{"compound": "Si(100)-(2×1):H with H–Si–Si–H dimers", "system": "In atom (in Cl3In; bonded to 3 Cl, and to Si of the surface) of reacted InCl3 (inserted into a surface Si-Si bond), coverage 0.85 per nm²", "method": "r²SCAN ΔSCF on r²SCAN+rVV10 geometries", "remark": "its lab check passed, but had no case like this; its calibration, in a metal, may not carry over; other products may be lower", "BE(In 3d5/2) relative to E_vac of the surface prior to adsorption (single-line experimental calibration) [eV]": 449.63}
{"compound": "Si₀.₅Ge₀.₅(100)-(2×1) precovered with 1 ML H (one per dimer atom), after adsorptive uptake of 6.5 O/nm²", "system": "1.23 nm² cell", "method": "r²SCAN+rVV10", "remark": "a rebuilt layer, which a real surface needn't reach; one random arrangement of the alloy", "initial-state mean Bader charge of the surface germanium atoms that go on to bond 1 added O [e]": 0.14, "average Bader charge on surface Ge atoms with 1 added O, after surface modification [e]": 0.82, "mean length of the intact back bonds to Ge, Si before the modification (surface Ge bonded to 1 O of the added atoms) [Å]": 2.421, "mean length of the intact back bonds to Ge, Si after the modification (surface Ge bonded to 1 O of the added atoms) [Å]": 2.384}
{"compound": "a-In–Ga–Zn–O with cation ratio In:Ga:Zn = 5:1:6", "system": "O atom (bonded to 4 In at 2.09 to 2.45 Å), defect-free, quenched sample 3", "method": "HSE06 on r²SCAN geometries", "remark": "such values missed their lab check; a learned potential made the glass", "¹⁷O NMR quadrupolar coupling parameter C_Q [MHz]": -2.66}
{"compound": "amorphous SiO₂ surface with an OH density of 4.1 nm⁻²", "system": "reaction O-H* + HfCl4 → O-HfCl3* + HCl at a full inhibitor layer of benzotriazole (bound by benzotriazole + OH* → C6H4N3* + H2O; 2.1 per nm²), less one molecule per cell,, 1.45 nm² cell", "method": "ωB97M-V//r²SCAN+rVV10", "remark": "not checked against measurements; one patch of a glass that a learned potential made; the reference layer relaxed to a lower form; the slab has a lower form", "saddle-point energy relative to the isolated reactants [eV]": -0.28, "energy barrier with respect to the adsorbed state [eV]": 1.28, "change in transition-state energy due to the inhibitor (inhibited − uninhibited, most favorable site on each) [eV]": 0.44, "reaction energy to the adsorbed products, relative to the separated reactants [eV]": -0.59, "overall energy change of reaction from isolated reactants to isolated products [eV]": -0.62}
{"compound": "gas-phase dissociative ionization e⁻ + AlH2(NEtMe) → AlH(NEtMe) + H⁺ + 2 e⁻", "method": "PBE0-D3(BJ)//ωB97X-D3(BJ)", "remark": "not checked against measurements", "E_th (thermochemical, 0 K) [eV]": 17.06}
{"compound": "m-phase HfO₂ (P21/c) containing lanthanum at 12.5% and niobium at 12.5% of all cations", "system": "stress-free, one quasi-random Hf24La4Nb4O64 cell", "method": "r²SCAN+rVV10", "ECN of La": 6.6, "mean La bond length [angstrom]": 2.347, "ECN of Hf": 6.6, "mean Hf bond length [angstrom]": 2.129, "ECN of Nb": 5.9, "mean Nb bond length [angstrom]": 2.025}
{"compound": "reaction Mo((CH3)3CN)(N(CH3)2)2* → Mo((CH3)3CN)(N(CH3)2)* + N(CH3)2* on Si-terminated Mo3Si(110)", "method": "r²SCAN+rVV10//rev-vdW-DF2", "remark": "the same calculation in rev-vdW-DF2 missed its lab check", "reaction barrier measured from the adsorbed reactant [eV]": 0.40}
{"compound": "deposition of MoSi₂(s) from MoCl₄(g) and 4/3 Si₃H₈(g), releasing 2 SiCl₂(g) and 16/3 H₂(g)", "method": "RPBE//rev-vdW-DF2", "remark": "this method missed its lab check, putting depositions too far uphill", "electronic energy of reaction [eV]": -1.14, "Gibbs free energy change at 200 °C for gaseous reactants and products each at 1 bar [eV]": -3.92, "Gibbs free energy change at 300 °C for gaseous reactants and products each at 1 bar [eV]": -4.44, "Gibbs free energy change at 400 °C for gaseous reactants and products each at 1 bar [eV]": -4.95}
{"compound": "amorphous HfO2 with 6.7 OH per nm²", "system": "reaction O-H* + HfCl4 → O-HfCl3* + HCl at a full inhibitor layer of HCOOH (bound by HCOOH + OH* → CHO2* + H2O; 6.7 per nm²), less one molecule per cell,, 1.19 nm² cell, gas at 10 Pa", "method": "transition-state theory on ωB97M-V//r²SCAN+rVV10", "remark": "not checked against measurements; from a constrained structure, not a true saddle; one patch of a glass that a learned potential made; with estimated vibrations", "lg(k/s⁻¹) for the reaction starting from the adsorbed state, 250 °C": -7.9}
{"compound": "gas-phase elimination of an atomic chlorine anion from B(SiCl₃)Cl₂⁻ to leave B(SiCl₃)Cl", "method": "ωB97M-V//ωB97X-D3(BJ)", "remark": "not checked against measurements", "D(0 K) [eV]": 3.11}
{"compound": "clean GaAs(110) surface", "system": "surface As atom (bonded to 3 Ga, and to Hf of the adsorbate; 0.2 Å below the adsorbate-free surface's top heavy atom; one of 2 alike) beside intact adsorbed HfCl4, coverage 0.74 per nm²", "method": "r²SCAN ΔSCF on r²SCAN+rVV10 geometries", "remark": "its lab check passed, but had no case like this; its calibration, in a metal, may not carry over", "BE(As 3d5/2) relative to E_vac of the surface prior to adsorption (single-line experimental calibration) [eV]": 45.59}
{"compound": "reaction TaH3Cp2* → TaH2Cp2* + H* on Si-terminated TaSi2(10-12)", "method": "rev-vdW-DF2", "remark": "it probably has a faster way to split", "tantalum-hydrogen distance in the activated complex (bond being broken) [angstrom]": 2.01, "magnitude of the imaginary frequency at the transition state in the rigid-slab approximation [cm⁻¹]": 53, "net atomic Bader charges summed over the adsorbate in the transition state [e]": -0.07, "ΔE_ZPE‡ for the forward reaction [eV]": -0.03}